We ran r2SCAN on SrTh2O4(O2) (space group P63/mmc) and found that its ε(0) is 18.2.
We ran PBEsol+U on Ba2FeO4 (space group Cmce, No. 64) and found that its ε(0) is 31.3.
When AlSbO3 (space group R-3, No. 148) is calculated with r2SCAN+rVV10, the ε(0) is 7.1.